First-principles data

Crystal; Symmetry; Method; avg. Bader charge (Cs) [e]; avg. Bader charge (Pt) [e]; avg. Bader charge (Np) [e]; avg. Bader charge (S) [e]
orthorhombic Cs2Pt3NpS6; Fmmm; r2SCAN+rVV10; 0.83; 0.17; 1.98; -0.69